MnRuAs4 in P2/m by r2SCAN (remark: doubtful) -> volume 17.0 Å³/atom